Q: What does DFT-r2SCAN give for an O atom (bonded to 2 In and 1 Ga; to 2 In and 2 Ga without the defect; 2.31 Å from the defect) at an O vacancy holding two H (charge +2; as one H on metal and a hydroxyl; the missing O was bonded to 1 In and 2 Ga; nearest metals Ga at 1.8 Å, In at 2.1 Å, Ga at 2.2 Å, In at 3.3 Å and Ga at 3.6 Å) in amorphous In-Ga oxide (In:Ga = 1:2) (remark: not checked against measurements; a learned potential made the glass; the structure isn't a minimum in HSE06; without the cell's charged background, about 0.2 eV higher per unit of positive charge; with the core hole its sign may differ)?
A: The O 1s BE shift (initial state only) vs. mean O BE of the defect-free film is 0.13 eV and the O 1s BE shift (initial state only, same atom, defective minus pristine) is 0.12 eV.

Q: What does ωB97M-V/C-PCM//B3LYP-D4 give for the aqueous cleavage of the Hf-O bond of Hf(OH)3-OZr(OH)3 (a cluster model of doped or mixed HfO2) by water (pure-water hydrolysis, 3 explicit water molecules added) (remark: this method missed its lab check; the change with temperature is unreliable; the metal has fewer neighbors than in many solids, so may react far more easily than its film; the metal may hold too few waters; ωB97M-V's barriers on metals are below measured ones; forms with a further bridge, which can be much lower, were left out)?
A: The per-bond log10 TST rate (rate in s⁻¹) in water alone at T = 80 °C is 2.5 and the per-bond log10 TST rate (rate in s⁻¹) in water alone at T = 160 °C is 4.2.

Q: What does DFT-r2SCAN give for hexagonal wurtzite AlN having Zn on 6.25% of its cation sites and compensating vacancies on 2.08% of its N sites (σ = 0, Al45Zn3N47 SQS (one configuration), lowest path found for P reversal of 48 f.u., no constraint on the path) (remark: not checked against measurements)?
A: The ΔE_sw (switching barrier) is 80.0 meV per formula unit.

Q: What does HSE06 on r2SCAN+rVV10 geometries give for Mg-substituted Pbca ZrO2 (antipolar orthorhombic), Mg/(all cations) = 6.25%, compensating O vacancy site fraction = 3.12% (zero stress, one Zr30Mg2O62 special quasirandom structure (SQS)) (remark: not checked against measurements)?
A: The ΔE vs. Pca2_1 is -3.0 meV per formula unit.

Q: What does r2SCAN+rVV10 give for the band of the antisymmetric Mo-Cl stretch of Cl bonded to Mo (mixed with the skeletal bend at Mo bonded to three Cl and two N; skeletal bend at Si bonded to four N; one mode per cell) at the reacting site after the step N-MoCl4* + NH3 → N-MoCl3(NH2)* + HCl (earlier: MoCl5 binds at N-H and loses Cl as HCl; one surface proton had also moved) on β-Si3N4(0001) with 6.0 NH2/nm² and 6.0 NH/nm² (supercell cross-section 1.5 nm²) (remark: not checked against measurements; the product may have lower forms; less sure, as it couples to atoms that were held)?
A: The integrated IR absorption intensity per cell, polarised along the surface normal is 1.4 km/mol.

Task: estimate the HSE06 on r2SCAN geometries result for a Ga atom (bonded to 4 O; 2.80 Å from the defect) at an O vacancy (charge +2; the missing O was bonded to 1 In, 1 Ga and 2 Zn; nearest metals Zn at 2.4 Å, In at 2.4 Å, Zn at 2.6 Å, Ga at 2.8 Å and Ga at 3.6 Å) in amorphous In-Ga-Zn oxide (In:Ga:Zn = 1:1:2) (remark: such values missed their lab check; a learned potential made the glass; includes a lasting rearrangement of the glass).
Answer: ⁷¹Ga NMR quadrupolar coupling parameter C_Q 30.0 MHz

Task: estimate the PBE0-D3(BJ)//ωB97X-D3(BJ) result for the OH⁻ + CF3CHCF3 fragmentation channel in DEA to gaseous (CF3)2CHOH (parent molecule: hexafluoroisopropanol) (remark: not checked against measurements).
Answer: minimum energy thermochemically required for the reaction at 0 K 2.33 eV

Task: estimate the r2SCAN molecular dynamics result for one impact of a neutral 25 eV H atom on bare Cu(111) (incident along the normal, aimed at a point 0.1 Å from the highest Cu atom, on a line that passes 0.10 Å from Cu at the top and 1.36 Å from Cu 2.1 Å below the top, slab at 0 K, depths below the host's highest atom, negative above it) (remark: the pseudopotentials make the closest collision's repulsion too high; one trajectory, not a mean; leaves out the loss to the electrons, which may be larger).
Answer: instantaneous separation r between the projectile and its nearest neighbour at 0.1 fs 2.81 Å, instantaneous separation r between the projectile and its nearest neighbour at 1 fs 2.18 Å, instantaneous separation r between the projectile and its nearest neighbour at 1.9 fs 1.55 Å, instantaneous separation r between the projectile and its nearest neighbour at 2.8 fs 0.93 Å, instantaneous separation r between the projectile and its nearest neighbour at 3.4 fs 0.68 Å and instantaneous separation r between the projectile and its nearest neighbour at 4.4 fs 1.10 Å

Q: What does B2GP-PLYP-D3(BJ)//ωB97X-D3(BJ) give for the gas-phase ion-pair formation e⁻ + HfCl(NMe2) → HfCl⁺ + NMe2⁻ + e⁻ (remark: not checked against measurements; the spin-orbit correction may lower a closed shell slightly too much)?
A: The minimum energy thermochemically required for the reaction at 0 K is 10.75 eV.

Q: What does LAK on r2SCAN geometries give for an In atom (bonded to 4 O and 1 H; to 4 O without the defect; 1.96 Å from the defect) at interstitial H (charge -1; as H on metal; nearest metals Zn at 1.7 Å, In at 2.0 Å, Zn at 3.0 Å, In at 3.0 Å and Zn at 3.5 Å) in amorphous In-Ga-Zn oxide (In:Ga:Zn = 2:1:3) (remark: such values missed their lab check, which had only other elements; a learned potential made the glass; usually not the lowest form at this charge)?
A: The indium-115 quadrupolar coupling C_Q is -167 MHz.

Q: What does PBE0-D3(BJ)/SMD//B3LYP-D4 with no outer waters and a literature proton hydration energy give for the aqueous equilibrium [In(C6H5O2)(H2O)5]²⁺ ⇌ [In(C6H4O2)(H2O)4]⁺ + H2O + H⁺ (ligand, in any protonation state: catecholate) (remark: the same calculation in ωB97M-V/SMD missed its lab check; the method's mean absolute error on like measurements is 4.1 log units)?
A: The acidity constant pK_a at 25 °C is -2.1.

Q: What does r2SCAN+rVV10 give for the etch step (*Si)SiCl3 + HCl(g) → *SiH + SiCl4(g) (HCl breaking the last Si-Si back bond; once the site has reacted with 2 HCl) on H-terminated Si(110) (one H per surface Si atom) (supercell cross-section 1.25 nm²) (remark: not checked against measurements; may include the relief of strain in an etched pit)?
A: The reaction energy from separated reactants to separated products is -3.18 eV.

Task: estimate the LAK on r2SCAN geometries result for an O atom (neighbours Ga at 1.85 Å (which has 4 O), Zn at 1.96 Å (3 O), Zn at 2.09 Å (5 O), Zn at 2.13 Å (4 O); 3.35 Å from the defect) at an O vacancy (charge +1; the missing O was bonded to 4 Zn; nearest metals Zn at 1.8 Å, Zn at 1.9 Å, Zn at 2.0 Å, Zn at 2.4 Å and Zn at 3.1 Å) in a-Ga-Zn-O (cation ratio Ga:Zn = 1:5) (remark: a learned potential made the glass; this form is never the stable one in HSE06).
Answer: s-orbital spin population in the atom's PAW sphere 0.005 electrons and p-electron spin moment of the atom within its PAW sphere 0.046 electrons

Task: estimate the HSE06 on r2SCAN geometries result for InGaZnO4 (R3m) containing 3.1×10²¹ cm⁻³ of Hf_Ga defects (25% of Ga sites) (gallium and zinc occupying different crystal layers, neutral dopant superlattice, r2SCAN cell parameters of the undoped host, SOC excluded) (remark: this method missed its lab check).
Answer: calculated band gap change of the undoped host at the same electron concentration in a jellium background -0.244 eV, optical gap widening in a charged cell of the undoped host with as many extra electrons and a uniform positive background 1.878 eV, optical mass of the pristine host at the same free-electron density with compensating jellium 0.610 m_e and unscreened ħω_p (undoped host, same electron count, jellium background) 2.63 eV

Task: estimate the r2SCAN on HSE06 geometries result for C on N's site next to C on N's site in Si2N2O (Cmc21) (charge +1, spin 1/2, about C1 symmetry, nucleus: O with 2 Si at 1.61 to 1.63 Å, 2.82 Å from the atom with the most spin) (remark: this charge is never the stable one; in a test radical the isotropic part was over 25% off the all-electron value).
Answer: isotropic ¹⁷O hyperfine constant A_iso -2.48 MHz and A_dip(¹⁷O) (A∥ = A_iso + 2A_dip) -5.12 MHz

Task: estimate the ωB97X-D3(BJ) result for the entrance-channel complex of the protolysis TaCl5(g) + HN(CH3)2(g) → Ta(N(CH3)2)Cl4(g) + HCl(g) (spin singlet).
Answer: d(H–Cl) for the bond formed by the reaction 2.72 Å and H-Cl Mayer bond order (bond formed by the reaction) 0.00